Calculated properties

Q: What does r²SCAN+rVV10 give for C$_{15}$H$_{19}$IN$_{2}$O$_{4}$S$_{2}$ (space group P1)?
A: The 2p-projected electron count per N site in the occupied bands is 3.3, the nitrogen 2p band centre (filled states only, valence band top at zero) is -5.98 eV, the 3p-projected electron count per S site in the occupied bands is 2.5, the sulfur 3p band centre (filled states only, valence band top at zero) is -5.43 eV, the 5p-projected electron count per I site in the occupied bands is 5.7 and the iodine 5p band centre (filled states only, valence band top at zero) is -0.12 eV.